When gaseous TiCpCl3⁻ (doublet, anion of: trichloro(cyclopentadienyl)titanium) is calculated with ωB97X-D3(BJ), the θ_max(Cl–Ti–Cp) is 124 °.